Computed values

At the DFT-r2SCAN level, MgCdHf2O6 (Amm2) shows a mean distance from Mg to its 8 nearest neighbours of 2.372 Å.